Simulation summary

Calculations on monoclinic MgSb$_2$ (P2$_1$/m) with PBEsol yield a volume of 25.9 Å³ per atom.